Calculated properties

- Pd solute at a Σ7 (111) twist boundary in fcc Cu, solute coverage of one atom per 1.16 nm²: GGA-PBEsol (remark: only its sign in r2SCAN was checked against measurements) Rice-Wang change in work of separation per solute atom, solute at its most stable site on either fracture surface (negative if embrittling) -0.15 eV
- Hf at the Σ3 (111)[1-10] symmetric tilt grain boundary in bcc Mo, one solute atom per 0.69 nm²: r²SCAN (remark: only its sign was checked against measurements) Rice-Wang change in work of separation per solute atom, solute at its most stable site on either fracture surface (negative if embrittling) -0.19 eV, change in work of separation per unit area (solute at its most stable site on either fracture surface) -0.04 J m-2
- B at the Σ9 (221)[1-10] symmetric tilt grain boundary in bcc W, one solute atom per 0.90 nm²: r²SCAN (remark: only its sign was checked against measurements) change in Griffith work of interfacial separation per solute atom (Rice-Wang, negative if embrittling), solute kept at the site where cleavage finds it 2.03 eV, segregation-induced change in ideal work of fracture per unit area, solute staying at its as-cleaved site 0.36 J m-2